In on Al's site near the interface of Al2O3 on As-terminated In0.5Ga0.5As(001), 5.1 Å into the amorphous Al2O3 from interface 1, the upper (001) face of In0.5Ga0.5As terminated in arsenic, at a site bonded to 5 oxygen atoms by TASK (remark: one site in one model; includes a wider rearrangement of the stack; not converged with the cell's size; the same calculation in HSE06 missed its lab check) => transition level above valence band of In0.5Ga0.5As (0/-2) 0.79 eV